| Formula | Case | Theory | Remark | Result |
|---|---|---|---|---|
| reaction Al(acac)I* → Al(acac)* + I* on Al/Cu-terminated θ-CuAl2(101) | acac: acetylacetonate | harmonic transition-state theory on RPBE//rev-vdW-DF2 | - | log10 of the forward rate constant in s⁻¹ (200 °C) 11.8; log10 of the forward rate constant in s⁻¹ (300 °C) 12.2; log10 of the forward rate constant in s⁻¹ (400 °C) 12.6; log10 of the backward rate constant in s⁻¹ (300 °C, per site at unit coverages) 13.1 |
| Mg on Ga's site with added H near the interface of pseudomorphic Al0.25Ga0.75N on GaN(0001) | 3.7 Å into the GaN from interface 1, the Ga face, (0001), of GaN against Al0.25Ga0.75N | HSE06 | one site in one model; shallow levels aren't counted | stable charge across the gap of GaN 0.00 e |
| monoclinic Ga2O3 | phosphorus interstitial, charge +5 | r²SCAN | - | distance from P to O (the nearest O) 1.52 Å; distance from P to O (the 2nd to 3rd nearest O) 1.55 Å; distance from P to O (the 4th nearest O) 1.56 Å |
| hydroxylated m-HfO2(-111) slab with 2.3 singly coordinated and 2.3 bridge-bonded OH groups per nm² of surface | Cl atom (bonded to Sn, and to Hf of the surface; Cl-Sn 2.37 Å, Cl-surface Hf 2.92 Å) of intact adsorbed SnCl4, coverage 0.76 per nm² | PBEsol ΔSCF on r2SCAN+rVV10 geometries | not checked against measurements; a bond of the surface opens | core-level Cl 2p3/2 binding-energy shift (relative to Cl bonded to Sn in gaseous SnCl4) -1.64 eV |